Li3BiTe (P4/nmm) (spin-orbit: if heavy) was studied in the bands' velocities (r²SCAN, with PBEsol's spin-orbit correction), where its plasma energy ħω_p calculated with r2SCAN, including any SOC shift equals 3.04 eV.